Task: estimate the DFT-r2SCAN result for ZrNb₃C₂N₂(1 1 0) [P4/mmm, No. 123] (6.7 Å thin film).
Answer: electron work function 3.12 eV

Q: What does DFT (LDA) give for Au₅In(1 1 0) [P2/m, No. 10] (11.4 Å thin film) (remark: doubtful: the cells may differ in a second way, such as a distortion that only some of them made, so their differences needn't come from the stated change)?
A: The electron work function is 5.06 eV.

Task: estimate the rev-vdW-DF2 result for an atomically thin sheet of ScGeBiTe₄ [R3m, No. 160] (2-layer) (remark: doubtful).
Answer: electron work function 5.96 eV

Q: What does DFT-PBEsol give for V₃B₂(1 0 0) [P4/mbm, No. 127] (11.4 Å thin film)?
A: The electron work function is 4.19 eV.

Q: What does DFT-r2SCAN give for Mo₂RhNi(1 0 0) [I4/mmm, No. 139] (5.6 Å thin film)?
A: The electron work function is 4.39 eV.

Q: What does DFT-PBEsol give for the (110) surface of La2Ni [C2/m] (3.5 Å film)?
A: The electron work function is 2.59 eV.

Q: What does DFT-r2SCAN give for the (11-20) surface of Ta4C2SbAs [P-6m2] (6.6 Å film)?
A: The electron work function is 4.28 eV.

Q: What does DFT-HSE06 give for a (101) surface slab of Cu₂Al₅ (roughly 8 Å in thickness, outermost Cu sites occupied by Ni)?
A: The electron work function is 4.15 eV.

Q: What does r²SCAN+D3(BJ)-ATM give for the (100) surface of CaGa4 [I4/mmm] (6.5 Å film)?
A: The electron work function is 4.15 eV.

Q: What does optB86b-vdW give for a neutral nickel antisite on the selenium site (Ni_Se) in a sheet of Ni₅SiSe₂ (supercell size: 32 atoms) (remark: doubtful)?
A: The electron work function is 4.59 eV.

Task: estimate the HSEsol result for LaFe(112̄0) [R3̄m, No. 166] (5.9 Å thin film) (remark: doubtful).
Answer: electron work function 2.81 eV

Q: What does DFT-PBEsol give for ZrTa₅Mo₆(0 0 1) [Immm, No. 71] (20.4 Å thin film)?
A: The electron work function is 4.75 eV.

Task: estimate the optB88-vdW result for VWRu(1 0 0) [P4/nmm, No. 129] (4.5 Å thin film).
Answer: electron work function 3.82 eV

Task: estimate the HISS result for Nb₂Ru₃In(1 1 0) [P4/mmm, No. 123] (6.7 Å thin film).
Answer: electron work function 4.76 eV

Task: estimate the DFT (LDA) result for MgMo₄Ir₅(1 1 0) [P4/mmm, No. 123] (7.8 Å thin film).
Answer: electron work function 4.58 eV

Task: estimate the optPBE-vdW result for Pd₃In₂As(1 0 0) [Cmc2₁, No. 36] (11.6 Å thin film).
Answer: electron work function 4.43 eV